{"formula": "the first transition state in the aqueous cleavage of the Si-F bond of Si(OH)3-F by acid hydrolysis with H3O⁺", "case": "1 further explicit water, etchant at 1 mol/L, associative path; at this point: Si-O forms", "xc": "ωB97M-V/SMD//B3LYP-D4", "WBI(Si–F_leaving)": 0.60, "IAO net charge q(Si) of the central atom [e]": 2.00, "IAO charge q(F) of the leaving atom [e]": -0.60, "WBI of the forming Si–O bond": 0.14}
{"formula": "the first transition state in the aqueous cleavage of the Si-F bond of Si(OH)3-F by water", "case": "2 further explicit waters, in pure water, associative path; at this point: Si-O forms", "xc": "ωB97M-V/SMD//B3LYP-D4", "WBI(Si–F_leaving)": 0.56, "IAO net charge q(Si) of the central atom [e]": 1.96, "IAO charge q(F) of the leaving atom [e]": -0.62, "WBI of the forming Si–O bond": 0.22}